Q: What does HSE06 give for monoclinic Sn$_2$AlAg$_3$Sr$_6$ (space group C2) (uniaxial [001] strain of -1%)?
A: The DOS within ~0.4 eV of E$_F$ is 0.515 states/eV per atom, the E$_{strained}$ − E$_{unstrained}$ is 0.495 meV per atom and the uniaxial tensile stress (negative in compression) is -0.505 GPa.

Q: What does HSE12 give for trigonal TaMg$_2$O$_3$ (space group P$\bar{3}$m1) (remark: doubtful: a missing or small moment may come from starting with too little spin, or none)?
A: The DOS within ~0.4 eV of E$_F$ is 0.107 states/eV per atom.

Q: What does PBEsol give for monoclinic Pt$_2$W$_3$Mo$_3$ (space group C2)?
A: The DOS within ~0.4 eV of E$_F$ is 0.792 states/eV per atom, the polycrystalline shear modulus in the Voigt-Reuss-Hill approximation is 111.7 GPa, the E$_{VRH}$ is 297.6 GPa, the max. Γ phonon freq. (computed cell) is 237.6 cm^-1, the energy of mixing ΔE$_{mix}$ (reference states: Mo$_3$Pt and W$_3$Pt, both in space group P2/m) is -2.108 meV per atom and the ν (Hill average) is 0.332.

Task: estimate the HSE06 result for orthorhombic PbAl$_2$Co$_2$Si (space group Imma).
Answer: DOS within ~0.4 eV of E$_F$ 0.229 states/eV per atom, degree of spin polarisation around E$_F$ 9.39 % and maximum spin magnetic moment on a single atom 0.880 μB

Q: What does r²SCAN+D3(BJ) give for rhombohedral Ti$_3$ZrTe$_8$ (space group R$\bar{3}$m) (-1.5% [1$\bar{1}$00] uniaxial strain, lateral dimensions fixed)?
A: The DOS within ~0.4 eV of E$_F$ is 0.391 states/eV per atom, the E$_{strained}$ − E$_{unstrained}$ is 1.285 meV per atom and the uniaxial tensile stress (negative in compression) is -1.053 GPa.

Q: What does HSE06 give for Ca4TaNbAs6 (space group C2)?
A: The DOS within ~0.4 eV of E$_F$ is 0.109 states/eV per atom.

Task: estimate the BLYP result for trigonal MoNbSi$_4$C$_6$ (space group P3m1).
Answer: DOS within ~0.4 eV of E$_F$ 0.359 states/eV per atom and maximum spin magnetic moment on a single atom 0.000 μB

Q: What does LDA give for cubic AgY (space group Pm$\bar{3}$m)?
A: The DOS within ~0.4 eV of E$_F$ is 0.831 states/eV per atom.